Computed values

- α-cristobalite SiO₂(101) surface with 4.9 single silanol groups per nm², surface O atom (bonded to Si, and to Si of the adsorbate; 0.1 Å above the adsorbate-free surface's top heavy atom) beside the adsorbed product of the step O-SiHCl2* + H2O → O-SiHCl(OH)* + HCl (earlier: SiHCl3 binds at O-H and loses Cl as HCl), coverage 0.61 per nm²: r2SCAN+rVV10 (remark: the product may have lower forms) length of the O–Si bond 1.61 Å, d(O–Si_ads) 1.61 Å